Computed values

With r2SCAN+rVV10, we obtain for a free-standing (101) film of 4 cation layers cut from polar orthorhombic (Pca21) Hf0.5Zr0.5O2 (polar axis c, Hf and Zr in alternate planes, 1×2 cell, with 1 × (O²⁻ added on the positive face and O²⁻ taken off on the negative face) per 74 Å² cell) (remark: not checked against measurements; the bare film is only metastable; it may have no barrier to the lower form; only metastable) an energy change from the bare film (per pair of charges put on the faces, negative if favorable) of -0.605 eV and a change in ionisation energy from the bare film (from the bulk band edge, mean of both faces) of 0.54 eV.